{"compound": "Co", "space_group": "P63/mmc, no. 194", "system": "P at a vacancy trap site, ferromagnetic phase, 12 Co in the first coordination shell of P", "method": "RPBE", "ħω_min of the three P normal modes (frozen host) [meV]": 21, "energy quantum of the second-highest of the three localised phosphorus vibrations with the host held fixed [meV]": 21, "highest of the three localised-mode energies of phosphorus (frozen host) [meV]": 22}